r2SCAN+rVV10 predicts that a thin-film GaN(0001) capacitor (wurtzite phase, MoO₂-terminated SrMoO₃(001) electrodes, short-circuited) (8 cation planes thick, cubic perovskite SrMoO3 strained to fit the film, abrupt single-domain model, at the interface that the polarization points toward) (remark: not checked against measurements) has an interfacial Ga–O contact density (Ga in the film, O in the electrode) of 5.1 per nm², a shortest distance from a film gallium atom to an electrode oxygen atom of 1.93 angstrom, an average contact length d_avg from gallium in the film to oxygen in the electrode of 1.95 angstrom, an interfacial Ga–Mo contact density (Ga in the film, Mo in the electrode) of 16.5 per nm², a shortest distance from a film gallium atom to an electrode molybdenum atom of 2.53 angstrom and an average contact length d_avg from gallium in the film to molybdenum in the electrode of 2.93 angstrom.